Computed values

4H-carborundum, interstitial Mo atom, 4H polytype, charge +2, spin 1, about Cs symmetry, nucleus: C with 4 Si at 1.85 to 1.89 Å, 4.02 Å from the atom with the most spin, mean of 2 alike | DFT-HSE06 (remark: the ground state is unsure) | principal ¹³C hyperfine value (smallest in size): 4.97 MHz | principal ¹³C hyperfine value (middle in size): 5.08 MHz | principal ¹³C hyperfine value (largest in size): 8.12 MHz | core-polarization part of the isotropic ¹³C hyperfine coupling: -0.83 MHz